DFT results

| Formula | Symmetry | Method | r2SCAN SHC [ħ/e S/cm] | SHC for spin along the spin-current direction (r2SCAN) [ħ/e S/cm] |
|---|---|---|---|---|
| Hf4NiPt3 | Pmm2 | r2SCAN, intrinsic part, bands filled at 300 K | 139 | 200 |